Q: What does GGA-PBEsol give for CaB₂O₄ (calcium metaborate) (No. 87)?
A: The K0 is 67 GPa.

Task: estimate the HSE12s result for a two-dimensional crystal of Mo2 S2 Se1 Te1 (isotropic in-plane strain of +1.6%).
Answer: calculated VBM–CBM gap 1.59 eV

Task: estimate the GGA-PBEsol result for ZrTi₂VC₄ (zirconium titanium vanadium carbide) (No. 12) ((001) in-plane biaxial strain of -1.2%).
Answer: E(ε) − E(0) 5.727 meV per atom and direction-averaged in-plane stress σip (positive for tension) -7.324 GPa

Task: estimate the r2SCAN meta-GGA result for Mn₄N (tetramanganese nitride) (No. 221).
Answer: magnetic moment 2.82 μ_B/atom
In the lab, it shows a saturation moment per atom of 0.192 μB (0 K).

Q: What does GGA-PBEsol give for InSe₂ (indium selenide) (No. 164)?
A: The calculated density is 6.482 g/cm^3, the mean NN distance is 2.756 angstrom, the length of lattice vector a is 3.997 angstrom, the unit-cell edge length c is 5.051 angstrom and the ⟨d⟩ from the Se site to its 6 NNs is 2.917 angstrom.

Task: estimate the BEEF-vdW result for stannite Cu₂CdSnTe₄ ((110) in-plane biaxial strain of -1.2%).
Answer: V/N 31.6 Å^3/atom

Q: What does GGA-PBEsol give for Mn1 O6 Ra1 Te1 (No. 149) (at 4 GPa)?
A: The volume change is -3.713 %.

Task: estimate the DD-RSH-CAM result for C₂₀H₁₇N₃O₃ (No. 1) (at 2 GPa).
Answer: calculated smallest direct gap 5.583 eV

Q: What does r2SCAN meta-GGA give for rosiaite-type lead metaantimonate ((0001) in-plane biaxial strain of -4.5%)?
A: The effective mass of electrons is 0.37 m₀.

Q: What does OFR2 give for Zr3Ni (Pm-3n)?
A: The V/N is 19.1 Å^3/atom.

Q: What does r2SCAN meta-GGA give for CsCoBr₃ (cesium cobalt bromide) (No. 221) (remark: not the ground state)?
A: The electronic DOS in a window of about ±0.4 eV centered on the Fermi energy is 0.867 states/eV per atom, the DOS spin polarization near EF is -75.17 %, the Voigt–Reuss–Hill shear modulus is 9.19 GPa, the E_Hill is 25.41 GPa, the maximum local spin moment is 2.543 μ_B and the Voigt-Reuss-Hill Poisson ratio ν_VRH is 0.382.

Q: What does rVV10 give for C3H12GaN (R3m) (at 2 GPa) (remark: doubtful)?
A: The effective mass of electrons is 1.85 m₀.

Q: What does AM05 give for TaCo₄Al₅ intermetallic (No. 123) ((001) in-plane biaxial strain of -0.5%)?
A: The electronic DOS in a window of about ±0.2 eV centered on the Fermi energy is 0.485 states/eV per atom.

Task: estimate the HSE06 hybrid DFT result for BeSe (beryllium selenide) (No. 164).
Answer: calculated VBM–CBM gap 3.78 eV
When BeSe (F-43m) is measured, the band gap is 4.2 eV.

Q: What does HSE06 hybrid DFT give for Cu3 S1 Se1 Tl2 (No. 160)?
A: The calculated VBM–CBM gap is 0.00 eV.

Q: What does GGA-PBEsol give for Fe₆PtNi intermetallic (No. 225)?
A: The frequency of the lowest Γ-point optical mode (negative values denote imaginary frequencies) is 110.7 cm-1.

Q: What does r2SCAN meta-GGA give for BaV₃O₈ (barium vanadium oxide) (No. 12)?
A: The electronic DOS in a window of about ±0.4 eV centered on the Fermi energy is 0.148 states/eV per atom, the DOS spin polarization near EF is 97.72 % and the maximum local spin moment is 0.899 μ_B.

Task: estimate the GGA-PBEsol result for TiNb₂AlC₂ (titanium niobium aluminum carbide) (No. 194) (under +2.25% shear between [11̄00] and [0001]).
Answer: electronic DOS in a window of about ±0.4 eV centered on the Fermi energy 0.302 states/eV per atom, E(ε) − E(0) 3.226 meV per atom and shear stress 3.577 GPa

Q: What does r2SCAN meta-GGA give for CaLa₂O₄ (calcium lanthanum oxide) (No. 63)?
A: The V/N is 16.6 Å^3/atom.

Q: What does MACE-MPA-0 (machine-learned potential) give for Cu₆NbVTe₈ (copper niobium vanadium telluride) (No. 115)?
A: The V/N is 27.0 Å^3/atom.

Task: estimate the HSE06 hybrid DFT result for AgCu₃In₃ intermetallic (No. 107) (remark: doubtful: it relaxed to a cell whose proportions differ from the given one's by over 8%).
Answer: heat of formation 0.02 eV per atom

Task: estimate the PET-MAD-S 1.6 (machine-learned potential) result for As1 Nb3 P3 Ta1 (No. 8).
Answer: V/N 16.3 Å^3/atom

Task: estimate the r2SCAN meta-GGA result for C3 Hf1 N1 Ta4 (No. 8) (uniaxial [100] strain of +0.5%).
Answer: largest Ta–ligand distance in the first coordination shell 2.267 angstrom and mean transverse normal strain -0.122 %

Task: estimate the PET-MAD-S 1.6 (machine-learned potential) result for As1 Bi1 Ga4 P1 Sb1 (No. 6).
Answer: K0 54 GPa